DFT results

[PET-MAD-S 1.6 (machine-learned potential)] CuCa2N2 (I4/mmm): average volume per atom = 15.4 Å³ per atom
[DFT-LDA] InNaSe2 (P-3m1): computed bandgap energy = 1.05 eV
[DD-RSH-CAM] LaAgMo2O8 (silver lanthanum molybdate) (I-4), +3% biaxial (001) strain at constant perpendicular cell length: computed smallest valence-to-conduction band gap at the same k-point = 5.813 eV
[DFT (PBEsol)] ordered CdSnAs0.5Sb1.5 (C2), +1.5% strain applied along the [100] axis: energy difference ΔE with respect to the unstrained lattice = 0.994 meV per atom, axial stress under uniaxial loading (tensile positive) = 0.629 GPa